{"formula": "LiGaS2", "sg": "No. 31", "case": "neutral sulfur vacancy (next to 3 Ga and 1 Li), 32-atom simulation cell, with respect to the elemental phases", "xc": "GGA-PBEsol", "E_form [eV]": 2.90}
{"formula": "LaYB4C4", "sg": "No. 83", "case": "neutral lanthanum-on-yttrium antisite, 40-atom simulation cell, with respect to the elemental phases", "xc": "PET-OMAD-S (machine-learned potential)", "E_form [eV]": 0.78}
{"formula": "PtSTe", "sg": "No. 164", "case": "neutral sulfur-on-tellurium antisite, 24-atom simulation cell, with respect to the elemental phases", "xc": "r²SCAN", "remark": "doubtful: it includes the strain energy of another functional's geometry", "E_form [eV]": -0.24}
{"formula": "WSSe", "case": "neutral selenium vacancy (site 3 of 3) in a sheet, 27-atom simulation cell, with respect to the elemental phases", "xc": "PET-OMat-S (machine-learned potential)", "E_form [eV]": 2.67}
{"formula": "ordered Hf0.5Zr0.5W2", "sg": "No. 216", "case": "neutral zirconium-on-hafnium antisite, 24-atom simulation cell, with respect to the elemental phases", "xc": "revPBE", "remark": "doubtful: it includes the strain energy of another functional's geometry", "E_form [eV]": 0.08}
{"formula": "WGeSi", "sg": "No. 63", "case": "neutral tungsten vacancy, 36-atom simulation cell, with respect to the elemental phases", "xc": "PET-MAD-S 1.6 (machine-learned potential)", "E_form [eV]": 2.55}
{"formula": "Mg3Cu3As4", "sg": "P-43m", "case": "neutral Mg interstitial, 40-atom cell, from the pure elements", "xc": "GGA-PBE", "E_form [eV]": -2.15}
{"formula": "Al3NPSb", "sg": "No. 8", "case": "neutral phosphorus self-interstitial, 36-atom simulation cell, with respect to the elemental phases", "xc": "MACE-MPA-0 (machine-learned potential)", "remark": "doubtful: it relaxed to a cell whose proportions differ from the given one's by over 8%", "E_form [eV]": 1.61}
{"formula": "Sc4In2AlN7", "sg": "R3m", "case": "neutral In-on-Sc antisite (site 2 of 4), 42-atom cell, from the pure elements", "xc": "GGA-PBE", "E_form [eV]": 4.60}
{"formula": "NbP", "sg": "No. 109", "case": "neutral niobium self-interstitial, 36-atom supercell, P-rich conditions", "xc": "GGA-PBE", "E_form [eV]": 8.12}
{"formula": "ordered Sc0.8In0.2N", "sg": "No. 12", "case": "neutral scandium vacancy (site 2 of 2), 30-atom simulation cell, with respect to the elemental phases", "xc": "GGA-PBE", "remark": "doubtful: it includes the strain energy of another functional's geometry", "E_form [eV]": 9.13}
{"formula": "GaAl5P6", "sg": "No. 6", "case": "neutral phosphorus self-interstitial, 24-atom simulation cell, with respect to the elemental phases", "xc": "r²SCAN", "remark": "doubtful: it includes the strain energy of another functional's geometry", "E_form [eV]": 4.12}